Relaxed structures from a DFT study of interstitial O in GaAl3P4 (P-43m)

They can include metastable forms and reference structures, such as a clean host or a free molecule. Learned potentials proposed many of the starting structures, and made any amorphous part.

A periodic cell (Al18Ga6OP24, charge -1, net moment 1 μB), relaxed in HSE06 with forces of up to 0.36 eV/Å left:
49
Lattice="-5.4726 -5.4726 5.4726 -5.4726 5.4726 5.4726 -5.4726 0 -10.9453" pbc="T T T"
Al -8.226 -0.039 -8.182
P -6.864 1.398 -6.883
P -9.474 -1.447 -6.736
Ga -5.364 0.086 -5.603
Ga -10.898 -0.036 -5.475
Al -8.205 2.733 -5.47
Al -7.988 -2.964 -5.177
P -9.803 -4.17 -4.173
P -6.758 -1.116 -4.178
P -9.59 1.398 -4.102
Al -10.969 -2.733 -2.778
Al -2.801 -0.036 -2.77
Al -8.192 0.056 -2.751
Al -13.656 0 -2.718
Al -5.476 2.738 -2.737
Al -10.924 2.785 -2.73
P -9.467 4.197 -1.497
P -9.504 -1.417 -1.428
P -4.205 -1.431 -1.448
P -12.26 1.355 -1.411
P -6.844 1.398 -1.352
Ga -0.124 -0.065 -0.056
Al -8.156 -2.713 0.049
Ga -10.89 -0.038 -0.044
Ga -5.483 -0.019 -0.022
Al -8.243 2.779 -0.041
P -12.278 -1.403 1.334
P -9.512 1.344 1.339
P -9.563 -4.063 1.36
P -6.802 -1.352 1.425
P -4.104 1.341 1.369
P -6.863 4.044 1.413
O -12.582 1.608 1.625
Al -13.487 0.285 2.537
Al -11.252 2.491 2.505
Al -5.431 -2.731 2.805
Al -8.195 0.007 2.756
Al -5.471 2.695 2.757
P -6.902 -4.128 4.055
P -9.576 -1.371 4.122
P -6.833 1.35 4.137
P -4.113 4.095 4.099
P -12.258 1.314 4.337
Al -8.287 2.697 5.437
Al -8.211 -2.757 5.469
Ga -10.91 -0.064 5.597
P -6.857 -1.359 6.822
P -6.919 4.056 6.821
P -9.565 1.356 6.901

A periodic cell (Al18Ga6OP24, charge -2), relaxed in HSE06 with forces of up to 0.15 eV/Å left:
49
Lattice="-5.4726 -5.4726 5.4726 -5.4726 5.4726 5.4726 -5.4726 0 -10.9453" pbc="T T T"
P -6.873 1.392 -6.885
P -9.474 -1.478 -6.742
Ga -5.389 0.069 -5.583
Ga -10.888 -0.047 -5.495
Al -8.21 2.727 -5.473
Al -7.985 -2.947 -5.167
P -9.795 -4.149 -4.16
P -6.773 -1.145 -4.17
P -9.591 1.39 -4.101
Al -10.982 -2.729 -2.769
Al -8.178 0.047 -2.759
Al -2.808 -0.051 -2.727
Al -13.662 0.009 -2.723
Al -5.477 2.73 -2.739
Al -10.913 2.787 -2.72
P -4.205 -1.484 -1.471
P -9.461 4.205 -1.488
P -9.512 -1.413 -1.429
P -12.263 1.357 -1.413
P -6.834 1.388 -1.346
P -6.798 -4.147 -1.15
Al -8.173 -2.721 0.048
Ga -10.891 -0.031 -0.041
Ga -5.441 -0.05 -0.046
Ga -0.122 -0.049 -0.035
Al -8.236 2.779 -0.039
P -12.279 -1.41 1.33
P -9.516 1.35 1.338
P -9.563 -4.079 1.371
P -6.81 -1.351 1.408
P -4.105 1.343 1.364
P -6.86 4.053 1.42
O -12.541 1.593 1.599
Al -13.473 0.3 2.523
Al -11.25 2.522 2.516
Al -8.194 0.014 2.747
Al -5.439 -2.712 2.791
Al -2.777 -0.051 2.769
Al -5.474 2.694 2.755
P -6.892 -4.118 4.053
P -9.582 -1.366 4.117
P -6.838 1.354 4.145
P -4.117 4.101 4.102
Al -8.278 2.736 5.442
Al -8.213 -2.753 5.467
Ga -10.924 -0.047 5.59
P -6.861 -1.352 6.818
P -6.906 4.053 6.843
P -9.565 1.367 6.893

A periodic cell (Al18Ga6OP24, charge -1, net moment 1 μB), relaxed in HSE06 with forces of up to 0.14 eV/Å left:
49
Lattice="-5.4726 -5.4726 5.4726 -5.4726 5.4726 5.4726 -5.4726 0 -10.9453" pbc="T T T"
P -6.88 1.374 -6.855
P -9.498 -1.457 -6.748
Ga -5.335 0.044 -5.65
Ga -10.913 -0.049 -5.47
Al -8.208 2.748 -5.451
Al -8.085 -2.919 -5.271
P -9.799 -4.158 -4.18
P -6.752 -1.134 -4.14
P -9.584 1.378 -4.101
P -4.125 1.371 -4.097
Al -10.987 -2.752 -2.762
Al -2.797 -0.054 -2.734
Al -13.668 -0.002 -2.718
Al -8.228 0.032 -2.719
Al -10.916 2.778 -2.731
Al -5.5 2.75 -2.743
P -9.433 4.19 -1.527
P -4.177 -1.473 -1.442
P -9.526 -1.442 -1.41
P -12.265 1.358 -1.407
P -6.833 1.37 -1.357
Ga -10.883 -0.023 -0.05
Ga -5.456 -0.06 -0.032
Al -8.232 2.768 -0.045
Al -8.175 -2.749 0.055
P -12.29 -1.339 1.34
P -9.525 1.351 1.337
P -6.82 -1.374 1.417
P -4.114 1.325 1.367
P -6.864 4.04 1.414
O -12.57 1.888 1.618
Al -13.459 0.398 2.505
Al -11.146 2.568 2.61
Al -8.202 0.001 2.747
Al -5.447 -2.748 2.792
Al -2.771 -0.051 2.762
Al -5.481 2.68 2.752
P -6.895 -4.136 4.068
P -9.577 -1.389 4.117
P -6.838 1.333 4.139
P -4.115 4.077 4.096
P -12.247 1.322 4.316
Ga -5.593 5.389 5.428
Al -8.217 -2.771 5.476
Al -8.266 2.703 5.455
Ga -10.92 -0.08 5.586
P -6.867 -1.375 6.837
P -6.907 4.046 6.842
P -9.572 1.345 6.889

A periodic cell (Al18Ga6OP24, charge +2), relaxed in HSE06 with forces of up to 0.65 eV/Å left:
49
Lattice="-5.4726 -5.4726 5.4726 -5.4726 5.4726 5.4726 -5.4726 0 -10.9453" pbc="T T T"
P -6.89 1.345 -6.772
Al -8.012 -2.521 -5.685
Ga -10.908 -0.013 -5.495
Ga -5.505 0.002 -5.402
Al -8.244 2.771 -5.438
P -9.608 -4.05 -4.81
P -12.132 -1.55 -4.153
P -9.575 1.354 -4.103
P -6.854 -1.378 -4.028
O -9.59 -4.114 -3.159
Al -13.587 -0.099 -2.827
Al -2.798 -0.01 -2.795
Al -10.926 2.751 -2.773
Al -8.231 0.021 -2.701
Al -10.862 -2.808 -2.498
P -4.1 -1.371 -1.375
P -12.285 1.318 -1.433
P -6.857 1.386 -1.372
P -6.829 -4.067 -1.285
P -9.559 -1.33 -1.282
P -9.644 4.078 -1.305
Ga -5.48 -0.003 -0.036
Al -8.216 2.72 0.018
Al -8.198 -2.706 0.077
Ga -10.966 0.03 0.065
P -4.109 1.378 1.314
P -9.639 -4.048 1.386
P -1.371 -1.363 1.355
P -6.811 -1.346 1.387
P -12.468 -1.225 1.405
P -9.573 1.37 1.397
P -6.861 4.1 1.361
Al -5.426 -2.768 2.651
Al -11.025 -2.663 2.747
Al -8.201 -0.007 2.749
Al -2.73 0.064 2.667
Al -5.503 2.692 2.682
Al -10.932 2.711 2.77
Al -13.767 0.077 2.98
P -6.872 -4.087 3.981
P -4.102 -1.331 3.998
P -9.571 -1.372 4.098
P -6.827 1.349 4.106
Ga -5.632 5.295 5.222
Al -8.196 -2.765 5.429
Al -8.205 2.72 5.443
Ga -10.93 -0.036 5.485
P -9.507 1.306 6.814
P -9.536 -1.428 9.464

A periodic cell (Al18Ga6OP24, charge +1, net moment 1 μB), relaxed in HSE06 with forces of up to 0.23 eV/Å left:
49
Lattice="-5.4726 -5.4726 5.4726 -5.4726 5.4726 5.4726 -5.4726 0 -10.9453" pbc="T T T"
P -6.867 1.377 -6.885
P -9.56 -1.328 -6.841
Al -8.222 -2.727 -5.486
Ga -5.503 0.015 -5.524
Al -8.253 2.719 -5.54
P -9.669 -4.079 -4.202
P -6.852 -1.364 -4.104
P -9.589 1.377 -4.122
Al -10.962 -2.728 -2.755
Al -5.306 -2.591 -2.806
Al -8.221 0.018 -2.752
Al -2.737 0.09 -2.773
Al -11.016 2.698 -2.779
Al -5.521 2.756 -2.775
P -9.57 -1.362 -1.385
P -4.055 -1.261 -1.36
P -12.361 1.366 -1.386
P -6.86 1.397 -1.402
P -9.685 4.035 -1.404
P -6.614 -3.731 -1.118
Al -8.237 2.753 -0.064
Ga -10.978 0.011 -0.038
Ga -5.481 0.08 -0.016
Al -8.247 -2.549 0.178
P -9.609 -4.076 1.336
P -12.347 -1.405 1.279
P -9.582 1.386 1.329
P -4.115 1.427 1.348
P -6.896 4.144 1.329
P -1.382 -1.331 1.355
P -6.814 -1.228 1.446
Al -13.938 -0.192 2.499
Al -2.76 0.03 2.7
Al -5.504 2.767 2.704
Al -5.473 -2.66 2.757
Al -8.222 0.1 2.763
O -13.096 0.864 3.559
P -6.868 -4.033 4.054
P -9.595 -1.338 4.053
P -6.851 1.429 4.112
Ga -5.54 -5.447 5.397
Al -8.217 -2.696 5.457
Ga -5.481 0.026 5.454
Al -8.193 2.805 5.456
Ga -10.794 -0.07 5.606
P -6.851 -1.341 6.821
P -9.555 1.46 6.858
Al -8.222 -0.009 8.204
P -9.622 -1.351 9.536

A periodic cell (Al18Ga6OP24), relaxed in DD-RSH-CAM with forces of up to 0.15 eV/Å left:
49
Lattice="-5.4726 -5.4726 5.4726 -5.4726 5.4726 5.4726 -5.4726 0 -10.9453" pbc="T T T"
P -6.859 1.383 -6.885
P -9.56 -1.336 -6.845
Al -8.226 -2.737 -5.473
Ga -5.5 0.01 -5.511
Al -8.235 2.727 -5.526
P -9.703 -4.107 -4.242
P -6.847 -1.367 -4.096
P -9.584 1.386 -4.117
Al -10.944 -2.737 -2.765
Al -2.732 0.079 -2.791
Al -10.999 2.71 -2.76
Al -5.363 -2.598 -2.722
Al -8.219 0.015 -2.75
O -7.724 -4.412 -2.078
P -9.561 -1.367 -1.38
P -4.031 -1.253 -1.36
P -12.349 1.37 -1.376
P -6.856 1.392 -1.394
P -9.65 4.042 -1.393
P -6.63 -3.797 -1.142
Ga -0.093 0.011 -0.106
Ga -10.962 0.009 -0.022
Ga -5.47 0.064 -0.005
Al -8.23 2.743 -0.028
Al -8.181 -2.575 0.123
P -9.589 -4.063 1.324
P -12.338 -1.404 1.309
P -6.873 4.131 1.337
P -1.384 -1.349 1.355
P -9.599 1.401 1.367
P -4.101 1.42 1.362
P -6.82 -1.234 1.457
Al -13.93 -0.158 2.505
Al -10.965 -2.72 2.713
Al -5.456 -2.68 2.738
Al -2.747 0.022 2.708
Al -5.504 2.762 2.705
Al -8.232 0.088 2.777
P -6.877 -4.033 4.037
P -9.598 -1.335 4.081
P -6.848 1.423 4.12
P -4.135 4.108 4.063
Al -8.225 -2.695 5.45
Ga -10.906 0.031 5.515
Ga -5.481 0.016 5.465
Al -8.211 2.78 5.475
P -6.856 -1.352 6.834
P -9.552 1.416 6.867
Al -8.22 0.007 8.207

A periodic cell (Al18Ga6OP24, charge -1, net moment 1 μB), relaxed in DD-RSH-CAM with forces of up to 0.17 eV/Å left:
49
Lattice="-5.4726 -5.4726 5.4726 -5.4726 5.4726 5.4726 -5.4726 0 -10.9453" pbc="T T T"
Al -8.229 -0.045 -8.18
P -6.875 1.401 -6.885
P -9.457 -1.451 -6.719
Ga -5.357 0.092 -5.613
Ga -10.899 -0.04 -5.469
Al -8.21 2.732 -5.468
Al -7.978 -2.992 -5.157
P -9.81 -4.164 -4.163
P -6.752 -1.113 -4.172
P -9.592 1.397 -4.099
Al -10.975 -2.727 -2.77
Al -2.799 -0.032 -2.772
Al -13.655 0.006 -2.714
Al -8.193 0.06 -2.747
Al -5.478 2.739 -2.739
Al -10.925 2.794 -2.736
P -4.208 -1.427 -1.454
P -9.461 4.203 -1.509
P -9.499 -1.416 -1.427
P -12.252 1.363 -1.411
P -6.845 1.402 -1.351
Ga -0.123 -0.063 -0.057
Ga -10.89 -0.043 -0.042
Ga -5.489 -0.019 -0.02
Al -8.246 2.787 -0.047
Al -8.153 -2.705 0.057
P -12.284 -1.405 1.336
P -1.455 -1.417 1.341
P -9.509 1.35 1.335
P -9.56 -4.059 1.363
P -6.794 -1.355 1.441
P -4.101 1.339 1.37
P -6.868 4.044 1.413
O -12.575 1.596 1.616
Al -13.479 0.3 2.521
Al -11.271 2.454 2.488
Al -5.417 -2.73 2.818
Al -8.197 0.008 2.753
Al -5.474 2.695 2.753
P -6.904 -4.124 4.052
P -9.575 -1.373 4.116
P -6.831 1.345 4.132
P -4.111 4.09 4.092
P -12.264 1.321 4.337
Al -8.288 2.689 5.431
Al -8.213 -2.756 5.468
Ga -10.913 -0.066 5.595
P -6.867 -1.361 6.828
P -9.565 1.358 6.901

A periodic cell (Al18Ga6OP24, charge -2), relaxed in DD-RSH-CAM with forces of up to 0.16 eV/Å left:
49
Lattice="-5.4726 -5.4726 5.4726 -5.4726 5.4726 5.4726 -5.4726 0 -10.9453" pbc="T T T"
P -6.875 1.394 -6.884
P -9.468 -1.484 -6.736
Ga -5.384 0.067 -5.587
Ga -10.888 -0.051 -5.488
Al -8.209 2.727 -5.47
Al -7.975 -2.959 -5.154
P -9.795 -4.143 -4.151
P -6.776 -1.147 -4.169
P -9.59 1.393 -4.098
Al -10.985 -2.723 -2.762
Al -8.182 0.046 -2.758
Al -2.814 -0.055 -2.727
Al -13.663 0.017 -2.721
Al -5.479 2.73 -2.737
Al -10.915 2.792 -2.726
P -4.208 -1.494 -1.474
P -9.456 4.206 -1.502
P -9.512 -1.411 -1.424
P -12.261 1.365 -1.414
P -6.841 1.391 -1.349
P -6.804 -4.14 -1.15
Ga -5.446 -0.052 -0.049
Ga -10.895 -0.027 -0.035
Ga -0.115 -0.047 -0.04
Al -8.239 2.785 -0.043
Al -8.173 -2.715 0.056
P -12.283 -1.412 1.335
P -9.516 1.358 1.337
P -9.562 -4.075 1.375
P -6.806 -1.353 1.42
P -4.102 1.333 1.367
P -6.864 4.054 1.419
O -12.536 1.587 1.594
Al -13.462 0.313 2.513
Al -11.262 2.512 2.506
Al -8.194 0.019 2.744
Al -5.473 2.694 2.747
Al -5.436 -2.717 2.8
Al -2.774 -0.056 2.773
P -6.902 -4.119 4.053
P -9.575 -1.368 4.111
P -6.83 1.351 4.138
P -4.11 4.095 4.095
Al -8.273 2.731 5.436
Al -8.218 -2.755 5.471
Ga -10.922 -0.048 5.585
P -6.871 -1.355 6.826
P -6.908 4.057 6.835
P -9.565 1.372 6.891

A periodic cell (Al18Ga6OP24, charge -1, net moment 1 μB), relaxed in DD-RSH-CAM with forces of up to 0.30 eV/Å left:
49
Lattice="-5.4726 -5.4726 5.4726 -5.4726 5.4726 5.4726 -5.4726 0 -10.9453" pbc="T T T"
P -6.884 1.373 -6.854
P -9.491 -1.464 -6.747
Ga -5.335 0.037 -5.649
Ga -10.91 -0.05 -5.471
Al -8.208 2.748 -5.449
Al -8.079 -2.923 -5.269
P -9.796 -4.151 -4.176
P -6.761 -1.141 -4.134
P -9.582 1.38 -4.098
P -4.126 1.371 -4.093
Al -10.99 -2.751 -2.759
Al -2.798 -0.054 -2.732
Al -13.669 -0.001 -2.721
Al -8.23 0.033 -2.716
Al -10.914 2.779 -2.73
Al -5.501 2.75 -2.743
P -9.424 4.19 -1.535
P -4.178 -1.48 -1.449
P -9.526 -1.444 -1.411
P -12.268 1.359 -1.413
P -6.836 1.373 -1.359
Ga -5.455 -0.061 -0.034
Ga -10.884 -0.022 -0.049
Al -8.233 2.77 -0.047
Al -8.178 -2.747 0.058
P -12.294 -1.34 1.343
P -9.52 1.353 1.339
P -6.821 -1.377 1.419
P -4.113 1.327 1.37
P -6.868 4.038 1.416
O -12.566 1.886 1.614
Al -13.455 0.405 2.501
Al -11.147 2.564 2.604
Al -8.2 0.001 2.747
Al -5.445 -2.747 2.793
Al -2.772 -0.052 2.763
Al -5.482 2.68 2.752
P -6.896 -4.133 4.066
P -9.574 -1.391 4.113
P -6.839 1.336 4.138
P -4.112 4.075 4.093
P -12.251 1.329 4.314
Ga -5.591 5.389 5.428
Al -8.218 -2.772 5.476
Al -8.266 2.705 5.454
Ga -10.92 -0.08 5.584
P -6.87 -1.378 6.838
P -6.909 4.044 6.846
P -9.571 1.349 6.89

A periodic cell (Al18Ga6OP24, charge +2), relaxed in DD-RSH-CAM with forces of up to 0.41 eV/Å left:
49
Lattice="-5.4726 -5.4726 5.4726 -5.4726 5.4726 5.4726 -5.4726 0 -10.9453" pbc="T T T"
P -6.893 1.348 -6.773
Al -8.005 -2.521 -5.69
Ga -10.911 -0.021 -5.492
Ga -5.508 0.001 -5.398
Al -8.238 2.774 -5.432
P -9.606 -4.046 -4.804
P -12.134 -1.558 -4.135
P -9.575 1.356 -4.108
P -6.859 -1.383 -4.025
O -9.59 -4.113 -3.179
Al -13.593 -0.098 -2.818
Al -2.808 -0.008 -2.797
Al -10.92 2.752 -2.776
Al -8.236 0.021 -2.706
Al -10.854 -2.821 -2.496
P -4.102 -1.374 -1.374
P -12.28 1.321 -1.441
P -6.865 1.388 -1.376
P -6.832 -4.065 -1.289
P -9.557 -1.334 -1.284
P -9.642 4.08 -1.305
Ga -5.48 0.003 -0.035
Al -8.219 2.719 0.019
Al -8.195 -2.704 0.077
Ga -10.968 0.03 0.066
P -4.1 1.385 1.314
P -9.64 -4.04 1.382
P -6.803 -1.353 1.39
P -12.47 -1.222 1.417
P -9.569 1.367 1.403
P -6.871 4.1 1.364
Al -5.421 -2.772 2.659
Al -8.189 -0.006 2.749
Al -2.725 0.065 2.663
Al -5.506 2.691 2.676
Al -11.024 -2.662 2.751
Al -10.932 2.71 2.768
Al -13.779 0.087 2.977
P -6.881 -4.087 3.977
P -4.094 -1.331 3.995
P -4.062 4.033 3.993
P -9.565 -1.368 4.092
P -6.824 1.354 4.111
Ga -5.641 5.291 5.212
Al -8.192 -2.759 5.427
Al -8.207 2.72 5.445
Ga -10.932 -0.038 5.484
P -9.507 1.306 6.815
P -6.844 4.105 6.828

A periodic cell (Al18Ga6OP24, charge +1, net moment 1 μB), relaxed in DD-RSH-CAM with forces of up to 0.22 eV/Å left:
49
Lattice="-5.4726 -5.4726 5.4726 -5.4726 5.4726 5.4726 -5.4726 0 -10.9453" pbc="T T T"
P -6.871 1.38 -6.885
P -9.557 -1.329 -6.841
Al -8.221 -2.729 -5.486
Ga -5.502 0.016 -5.524
Al -8.255 2.721 -5.539
P -9.664 -4.077 -4.195
P -6.853 -1.367 -4.104
P -9.585 1.376 -4.119
Al -10.964 -2.728 -2.755
Al -5.307 -2.592 -2.805
Al -8.219 0.015 -2.751
Al -2.736 0.09 -2.772
Al -11.013 2.699 -2.78
P -9.57 -1.364 -1.386
P -4.053 -1.263 -1.362
P -12.361 1.37 -1.389
P -6.861 1.4 -1.404
P -9.681 4.035 -1.405
P -6.629 -3.732 -1.134
Al -8.237 2.753 -0.063
Ga -10.978 0.011 -0.038
Ga -5.482 0.08 -0.018
Al -8.248 -2.55 0.178
P -9.607 -4.075 1.339
P -12.349 -1.405 1.282
P -9.581 1.388 1.329
P -4.115 1.429 1.348
P -6.899 4.141 1.331
P -1.384 -1.331 1.359
P -6.815 -1.231 1.447
Al -13.928 -0.185 2.509
Al -10.993 -2.716 2.697
Al -2.761 0.032 2.7
Al -5.506 2.765 2.705
Al -5.471 -2.659 2.757
Al -8.223 0.098 2.761
O -13.093 0.861 3.559
P -6.866 -4.032 4.052
P -9.594 -1.34 4.05
P -6.856 1.429 4.111
Ga -5.539 -5.446 5.4
Al -8.217 -2.697 5.455
Ga -5.481 0.027 5.455
Al -8.192 2.805 5.456
Ga -10.798 -0.071 5.605
P -6.853 -1.342 6.822
P -9.556 1.463 6.857
Al -8.222 -0.007 8.203
P -9.621 -1.351 9.534

A periodic cell (Al18Ga6OP24, charge -1, atomic moments summing to 0.6 μB), relaxed in r2SCAN with forces of up to 0.18 eV/Å left:
49
Lattice="-5.4726 -5.4726 5.4726 -5.4726 5.4726 5.4726 -5.4726 0 -10.9453" pbc="T T T"
P -6.875 1.389 -6.863
P -9.497 -1.461 -6.756
Ga -5.341 0.065 -5.639
Ga -10.909 -0.053 -5.474
Al -8.209 2.746 -5.449
Al -8.085 -2.922 -5.26
P -9.803 -4.17 -4.182
P -6.747 -1.131 -4.15
P -9.59 1.378 -4.1
Al -10.981 -2.747 -2.773
Al -2.804 -0.055 -2.733
Al -13.664 -0.003 -2.715
Al -8.22 0.03 -2.733
Al -5.5 2.744 -2.743
Al -10.919 2.781 -2.731
P -9.447 4.192 -1.504
P -4.176 -1.478 -1.437
P -9.52 -1.438 -1.419
P -12.266 1.361 -1.402
P -6.843 1.371 -1.358
Ga -10.881 -0.028 -0.055
Al -8.162 -2.74 0.044
Ga -5.454 -0.056 -0.037
Al -8.229 2.77 -0.034
P -12.287 -1.342 1.339
P -9.533 1.35 1.338
P -9.582 -4.086 1.371
P -6.813 -1.37 1.417
P -4.111 1.321 1.369
P -6.86 4.044 1.422
O -12.577 1.88 1.624
Al -13.461 0.392 2.507
Al -11.158 2.569 2.606
Al -8.2 0.003 2.744
Al -5.452 -2.755 2.795
Al -2.765 -0.047 2.766
Al -5.476 2.678 2.753
P -6.903 -4.141 4.07
P -9.579 -1.386 4.109
P -6.834 1.331 4.138
P -4.115 4.079 4.099
P -12.243 1.313 4.319
Ga -5.601 5.384 5.427
Al -8.222 -2.77 5.473
Al -8.266 2.695 5.456
Ga -10.915 -0.083 5.588
P -6.87 -1.374 6.832
P -6.914 4.044 6.842
P -9.571 1.342 6.895
